With DFT-PBEsol, we obtain for a thin (010)-oriented layer of Y$_2$ScRh$_3$ (~14 Å slab cut parallel to the {110} planes of the cubic parent structure) (remark: doubtful) a D(E) averaged from about 0.2 eV below to about 0.2 eV above E$_F$ of 0.600 states/eV per atom.

With PET-OMAD-S (machine-learned potential), we obtain for CsPdBr$_3$ [C2/c, no. 15] a minimum optical phonon frequency ω$_{min}$ at the Γ point (imaginary modes negative) of 28.08 cm^-1.

Calculations on a (100)-oriented surface of Tc$_2$P$_3$ [C2/m, no. 12] (film thickness 5.1 Å) with DFT-PBEsol yield a surface energy σ of 1.2 J/m².

With DFT-HSE06, we obtain for $\mathrm{Y_{Gd}}$ in GdCoC [P4$_2$/mmc, no. 131] (dopant: Y, 12.5%) a D(E) averaged from about 0.4 eV below to about 0.4 eV above E$_F$ of 0.321 states/eV per atom, a spin polarization around the Fermi energy of -37.01 %, a total spin magnetic moment of the cell of 64.41 Bohr magnetons and a maximum spin magnetic moment on a single atom of 6.978 Bohr magnetons.